Calculated properties

free pair of neutral gold and bismuth atoms, for the lowest-energy unrestricted determinant found by scalar-relativistic r2SCAN -> ⟨S**2⟩ at r = 0.45 Å 0.00, ⟨S**2⟩ at r = 0.5 Å 0.00, ⟨S**2⟩ at r = 0.6 Å 3.01, ⟨S**2⟩ at r = 0.7 Å 0.00, ⟨S**2⟩ at r = 0.8 Å 0.00, ⟨S**2⟩ at r = 0.9 Å 0.00
ligand-exchange pathway from ScCl3 + SiH2I2 to ScCl2I + SiH2ClI in the gas phase by transition-state theory with Eckart tunneling on ωB97M-V//ωB97X-D3(BJ) (remark: not checked against measurements) -> log10 of the high-pressure-limit rate constant (cm³ molecule⁻¹ s⁻¹) at 100 °C -17.3, log10 of the high-pressure-limit rate constant (cm³ molecule⁻¹ s⁻¹) at 200 °C -16.8, log10 of the high-pressure-limit rate constant (cm³ molecule⁻¹ s⁻¹) at 300 °C -16.5, log10 of the high-pressure-limit rate constant (cm³ molecule⁻¹ s⁻¹) at 400 °C -16.3